DFT results

clean TiN (100) facet, tricarbonyl(trimethylenemethane)ruthenium adsorbed on a full inhibitor layer of thiophene (bound by thiophene → C4H3S* + ½ H2; 3.9 per nm²), 1.78 nm² supercell, gas pressure 10 Pa by transition-state theory on r2SCAN+rVV10 (remark: not checked against measurements; with estimated vibrations) => log10 θ_eq of the intact molecule at 250 °C, neglecting reactions -7.3